{"compound": "clean Cu(111) single-crystal surface", "system": "ordered monolayer of the phosphonic acid C18H39O3P (R-PO(OH)2 → RPO3H* + ½ H2, R = octadecyl), coverage 4.55 molecules nm⁻², 1 per surface cell", "method": "optB88-vdW on rev-vdW-DF2 geometries", "remark": "not checked against measurements; noisy by about 0.05 eV", "work function of the bare surface [eV]": 5.08}